- ZnCd3Mg2O6 (P2/m, No. 10), -1% [010] uniaxial strain: PBEsol (remark: doubtful: the gap is so narrow that the bands may be inverted) hole mass (harmonic mean over directions) 0.761 m_e